Simulation summary

WSe₂ (0001) (P6₃/mmc) with a NbIr₃ (111) (Pm3̄m) overlayer / r²SCAN+rVV10 / minimum distance across the interface d_min: 2.53 Å / interfacial dipole energy: 1.04 eV
LiI (100) (Fm3̄m) with an Au (100) (Fm3̄m) overlayer, fit 2 / r²SCAN+rVV10 (remark: this method failed a lab check: work of separation) / interfacial work of separation: 0.570 J m⁻²
2D heterostructure MoSSe/WTeSe / r²SCAN+rVV10 / binding energy between the layers: 17.6 meV Å⁻² / vdW gap width: 3.54 Å / interface dipole potential step: -0.00967 eV
Pb on SiGe(110) / r2SCAN / areal energy density of the interface: 0.735 J m⁻²